Simulation summary

According to r2SCAN+rVV10, ReS2O9Cl [P-1, no. 2] has an electron mass (at 13° from [110]) of 8.2 m_e. At the r2SCAN+U shifted to the HSE06 gap level, LiNi6O6F [I4/mmm, no. 139] shows a refractive index at long wavelengths of 2.08, an electronic permittivity of 4.33, a refractive index at 589 nm of 2.14, a birefringence at long wavelengths of 0.050, a birefringence at 589 nm of 0.057 and a Abbe number of 26. At the r²SCAN level, BaGa2Sn6 [P4/mmm, no. 123] shows a mean Bader basin volume (Ba) of 28.6 Å³, a mean Bader basin volume (Ga) of 23.9 Å³ and a mean Bader basin volume (Sn) of 28.1 Å³. At the r²SCAN level, AgAu4In [C2/m, no. 12] shows a bulk modulus of 128 GPa. At the r²SCAN level, CaLa2Zn2 [P4/mbm, no. 127] shows a bulk modulus of 37 GPa. At the HSE06 level, LiNpClF4 [C2/m, no. 12] shows a computed band gap of 3.6 eV. At the r2SCAN+U level, lead copper vanadate hydroxide [Pnma, no. 62] shows a net magnetic moment of 0.0 μB/atom. According to r²SCAN, BaInF5 [Immm, no. 71] has a nearest neighbours (In–F) of 2.03 Å and a nearest neighbours (Ba–F) of 2.53 Å.